compound & symmetry & case & method & remark & result \\
\hline
beta-trisilicon tetranitride & No. 176 & germanium substitutional on nitrogen, charge +3, on the N site with 3 Si at 1.73 to 1.74 Å, atom: Ge with 6 N at 2.31 to 2.96 Å and 5 Si at 2.81 to 2.97 Å, part of the defect & PBEsol ΔSCF on r2SCAN geometries & such values missed their lab check & ΔE$_{B}$(Ge 2p) relative to Ge_Si (q = 0) 1.60 eV \\
Cu$_{2}$O(100) with 5.6 bridging OH/nm² (model of native copper oxide) & - & reaction [C2H5O]* + HfCl4 → Cl* + [C2H5O]HfCl3 at a full inhibitor layer of ethanol (bound by EtOH + OH* → C2H5O* + H2O; 5.6 per nm²), 1.43 nm² supercell & r2SCAN+rVV10 & not checked against measurements; other bonds change too; the separated products may be too high & reaction energy between isolated reactants and isolated products -0.53 eV \\